monoclinic Pd₄Pt₃Cu₂ (C2/m) | DFT (r2SCAN) | electric field gradient asymmetry η at the copper nucleus: 0.11